[r²SCAN+rVV10] InAs0.889Sb0.111 (F-43m), statistically disordered mixed crystal: average indium–arsenic nearest-neighbour (NN) separation = 2.64 Å, average indium–antimony nearest-neighbour (NN) separation = 2.78 Å
[r2SCAN] Ta5Si1.5Ga1.5 (I4/mcm), statistically disordered mixed crystal: average tantalum–silicon nearest-neighbour (NN) separation = 2.68 Å, average tantalum–gallium nearest-neighbour (NN) separation = 2.71 Å, average first-neighbour Si–Si interatomic distance = 2.42 Å, average silicon–gallium nearest-neighbour (NN) separation = 2.44 Å, average first-neighbour Ga–Ga interatomic distance = 2.46 Å
[r2SCAN] Ca0.892Mg0.108O (Fm-3m), statistically disordered mixed crystal: average calcium–oxygen nearest-neighbour (NN) separation = 2.38 Å, average magnesium–oxygen nearest-neighbour (NN) separation = 2.28 Å
[r2SCAN] Cu2Si0.5Ge0.5Se3 (Cc), statistically disordered mixed crystal: average silicon–selenium nearest-neighbour (NN) separation = 2.33 Å, average germanium–selenium nearest-neighbour (NN) separation = 2.43 Å
[r2SCAN] Ca0.492Sr0.508O (Fm-3m), statistically disordered mixed crystal: average calcium–oxygen nearest-neighbour (NN) separation = 2.45 Å, average strontium–oxygen nearest-neighbour (NN) separation = 2.53 Å
[r2SCAN] TiC0.233N0.767 (Fm-3m), statistically disordered mixed crystal: average titanium–carbon nearest-neighbour (NN) separation = 2.12 Å, average titanium–nitrogen nearest-neighbour (NN) separation = 2.13 Å
[r²SCAN+U] LuV0.25Cr0.75O3 (Pnma), statistically disordered mixed crystal: average vanadium–oxygen nearest-neighbour (NN) separation = 2.01 Å, average chromium–oxygen nearest-neighbour (NN) separation = 1.99 Å
[r2SCAN] Al0.5Zr0.5B2 (P6/mmm), random alloy: average aluminum–boron nearest-neighbour (NN) separation = 2.47 Å, average zirconium–boron nearest-neighbour (NN) separation = 2.51 Å